Computed values

2H-MoSe2 (P63/mmc), Ge on Mo's site by DD-RSH-CAM → distance from the Ge atom to its nearest neighbour, Se (charge -1) 2.51 Å, displacement of the Ge atom from the lattice site (charge -1) 0.08 Å, distance from the Ge atom to its nearest neighbour, Se (charge -2) 2.52 Å, displacement of the Ge atom from the lattice site (charge -2) 0.07 Å
polar o-ZrO₂ with 6.25% of the cations replaced by Si, epitaxially strained to the (001) plane of the polar phase at +2% biaxial strain, in its own lowest-energy orientation, single Zr₃₀Si₂O₆₄ SQS by HSE06 on r²SCAN+rVV10 geometries (remark: not checked against measurements; the best-oriented polar phase is strongly distorted) → energy relative to the monoclinic film 68.3 meV per formula unit